Simulation summary

DFT-PBEsol run on Mo in Im-3m, under 8 GPa pressure finished: density of states within about 0.2 eV of the Fermi energy = 0.606 states/eV per atom, ⟨v_F⟩ = 8.269 10⁵ m/s, T_m = 3063 K [experiment: Mo (bcc, Im-3m) at ambient pressure: melting point 2625 °C (single crystal)]